MnAuInTe3 [Cmcm]
functional: r2SCAN+rVV10
absolute value of eQV_zz/h at the gold nucleus: 343 MHz
max. NQR freq. (Au): 172 MHz

CaAuInGa [C2/m]
functional: r2SCAN meta-GGA
absolute value of eQV_zz/h at the gold nucleus: 110 MHz
max. NQR freq. (Au): 62.7 MHz

MnIrO6 [C2]
functional: r2SCAN+rVV10
absolute value of eQV_zz/h at the iridium nucleus: 326 MHz
max. NQR freq. (Ir): 173 MHz

Cr₃NiIr₄ [I4/mmm]
functional: r2SCAN meta-GGA
absolute value of eQV_zz/h at the iridium nucleus: 180 MHz
max. NQR freq. (Ir): 89.9 MHz

Rb₂AuNpO₆ [I4/mmm]
functional: r2SCAN meta-GGA
absolute value of eQV_zz/h at the gold nucleus: 86.6 MHz
max. NQR freq. (Au): 43.3 MHz

Ba₆ZnIn₂ [P4₂/mnm]
functional: r2SCAN meta-GGA
absolute value of eQV_zz/h at the indium nucleus: 75.4 MHz
max. NQR freq. (In): 12.5 MHz

Cs₂CrNp₂S₆ [C2/m]
functional: r2SCAN+rVV10
absolute value of eQV_zz/h at the chromium nucleus: 3.26 MHz
max. NQR freq. (Cr): 1.68 MHz

LaAu₂ [I4₁/amd]
functional: r2SCAN meta-GGA
absolute value of eQV_zz/h at the gold nucleus: 407 MHz
max. NQR freq. (Au): 234 MHz

K₂CoTe₃O₁₂ [R3̄m]
functional: r2SCAN meta-GGA
absolute value of eQV_zz/h at the cobalt nucleus: 117 MHz
max. NQR freq. (Co): 25.0 MHz
principal EFG component Vzz at the Te site: -19.5 ×10²¹ V/m²
(Vxx − Vyy)/Vzz at the Te site: 0.11

TaAu [P4/nmm]
functional: r2SCAN meta-GGA
absolute value of eQV_zz/h at the gold nucleus: 62.3 MHz
max. NQR freq. (Au): 31.1 MHz

BaIrCuZn [R3m]
functional: r2SCAN meta-GGA
absolute value of eQV_zz/h at the iridium nucleus: 489 MHz
max. NQR freq. (Ir): 245 MHz

SrIrPtGa₂ [P4/nmm]
functional: r2SCAN meta-GGA
absolute value of eQV_zz/h at the iridium nucleus: 254 MHz
max. NQR freq. (Ir): 127 MHz
principal EFG component Vzz at the Pt site: 17.2 ×10²¹ V/m²
(Vxx − Vyy)/Vzz at the Pt site: 0.00

Ba2IrAgN [P4/mmm]
functional: r2SCAN+rVV10
absolute value of eQV_zz/h at the iridium nucleus: 1145 MHz
max. NQR freq. (Ir): 572 MHz

CuAuAl₂S₄ [I4̄2m]
functional: r2SCAN meta-GGA
absolute value of eQV_zz/h at the gold nucleus: 88.0 MHz
max. NQR freq. (Au): 44.0 MHz

BaAu₂Sn₂ [I4/mmm]
functional: r2SCAN meta-GGA
absolute value of eQV_zz/h at the gold nucleus: 64.5 MHz
max. NQR freq. (Au): 32.3 MHz

NiAu₂GaO₄ [P3̄m1]
functional: r2SCAN+U
absolute value of eQV_zz/h at the gold nucleus: 236 MHz
max. NQR freq. (Au): 118 MHz

stannite Cu2HgGeTe4 [I-42m]
functional: r2SCAN+rVV10
absolute value of eQV_zz/h at the mercury nucleus: 33.2 MHz
max. NQR freq. (Hg): 16.6 MHz
principal EFG component Vzz at the Ge site: -0.46 ×10²¹ V/m²
absolute value of eQV_zz/h at the germanium nucleus: 2.17 MHz
max. NQR freq. (Ge): 0.362 MHz

Sr3Au4Al4 [I-43m]
functional: r2SCAN meta-GGA
absolute value of eQV_zz/h at the gold nucleus: 282 MHz
max. NQR freq. (Au): 141 MHz

MgIr₂Ge [Cmcm]
functional: r2SCAN meta-GGA
absolute value of eQV_zz/h at the iridium nucleus: 91.6 MHz
max. NQR freq. (Ir): 48.3 MHz

K3Ce3InSe8 [R-3m]
functional: r2SCAN+rVV10
absolute value of eQV_zz/h at the indium nucleus: 6.09 MHz
max. NQR freq. (In): 1.01 MHz

TiCuAu [I4mm]
functional: r2SCAN meta-GGA
absolute value of eQV_zz/h at the copper nucleus: 0.243 MHz
max. NQR freq. (Cu): 0.121 MHz
principal EFG component Vzz at the Au site: -10.4 ×10²¹ V/m²
(Vxx − Vyy)/Vzz at the Au site: 0.00
absolute value of eQV_zz/h at the gold nucleus: 138 MHz
max. NQR freq. (Au): 69.0 MHz

Cu₄Au [I4/m]
functional: r2SCAN meta-GGA
absolute value of eQV_zz/h at the gold nucleus: 39.4 MHz
max. NQR freq. (Au): 19.7 MHz

LaIrGa [Pnma]
functional: r2SCAN meta-GGA
absolute value of eQV_zz/h at the iridium nucleus: 614 MHz
max. NQR freq. (Ir): 310 MHz

Ti₂Ir₂In [P4/mbm]
functional: r2SCAN meta-GGA
absolute value of eQV_zz/h at the iridium nucleus: 209 MHz
max. NQR freq. (Ir): 107 MHz